Q: What does r²SCAN+rVV10 give for the band of the O-H stretch of OH bonded to Hf and Si (one mode per cell) at the reacting site after the step Hf-O-H* + SiH(NMe2)3 → Hf-O-SiH(NMe2)2* + HNMe2 (earlier: HfCl4 binds at O-H and loses Cl as HCl, then H2O replaces the grafted group's Cl with OH, releasing HCl (three times)) on hydroxylated (101) face of α-cristobalite SiO2 with 4.9 OH nm⁻² present as single silanols (cell covering 1.6 square nanometres) (remark: the product may have lower forms)?
A: The mean length of the stretching bonds is 0.969 Å and the Cartesian force constant between the bond's two atoms (along the bond) is 46.2 eV/Å².